Calculated properties

Compound  Space group  Case  Method  Remark  Surface energy γ [J/m²]
K2Ge2CS  #156  (11-20) facet, 7.0 Å thick film  DFT-PBE  -  -0.26
wurtzite indium antimonide  -  (11-20) facet, 7.0 Å thick film  DFT-PBE  -  0.33
ordered Mg0.2Zn0.8S  #160  (11-20) facet, 3.9 Å thick film  DFT-PBEsol  doubtful: it includes the strain energy of another functional's geometry  0.44
Cd2HgSTe2  #44  (0 1 0) facet, 6.7 Å thick film  DFT-r2SCAN  -  0.26